DFT-HSE06 gives the C_Al–Va_Al center in alpha-alumina in R-3c, rhombohedral (charge -1, spin 1/2, about C1 symmetry, nucleus: O with 3 Al at 1.87 to 1.94 Å, with the most spin) an isotropic hyperfine parameter a for ¹⁷O of -52.1 MHz, an A_dip(¹⁷O) (A∥ = A_iso + 2A_dip) of -122 MHz, a quadrupolar coupling constant χ of oxygen-17 of -13.1 MHz, an EFG asymmetry parameter η of 0.20, a ∫(ρ↑ − ρ↓) dV over the atom's Voronoi cell of 0.783 electrons and a s contribution to the site's PAW-sphere spin magnetisation of 0.012 electrons.
PBEsol on HSE06 geometries predicts that Y_Si in alpha-quartz silica in P3221, trigonal (charge +1, spin 1, about C1 symmetry, nucleus: O with 1 Si at 1.67 Å and 1 Y at 2.38 Å, 2.84 Å from the atom with the most spin) (remark: a lower, rearranged state exists) has an isotropic hyperfine parameter a for ¹⁷O of -12.1 MHz, an A_dip(¹⁷O) (A∥ = A_iso + 2A_dip) of -44.7 MHz, a quadrupolar coupling constant χ of oxygen-17 of -8.72 MHz and a ∫(ρ↑ − ρ↓) dV over the atom's Voronoi cell of 0.600 electrons.